## MgCdSe2 [Cm]
LDA results
CdSe–MgSe mixing energy (P63mc endmembers as reference): 2.655 meV/atom

## CdMg₅Se₆ [P31m, No. 157]
HSE06 results
remark: doubtful: it includes the strain energy of another functional's geometry
CdSe–MgSe mixing energy (P63mc endmembers as reference): 0.819 meV/atom